First-principles data

Compound; Space group; Case; Theory; Remark; Result
Cs1 O10 Pb2 Ta3; #123; start: r²SCAN; GW (G₀W₀@r2SCAN); -; theoretical band gap 3.55 eV
Na3AgS2; Ibam; -; hybrid DFT (HSE06); -; theoretical band gap 3.29 eV
Cl1 Cr1 O1; #59; -; r2SCAN+U+rVV10; the magnetic order is undecided; net spin moment 1.00 μB per atom
LiBe2BS4; I-42m; -; a symmetry test for polarity (on r2SCAN's structure); -; ideal polarisation reversal field 0.0 MV/cm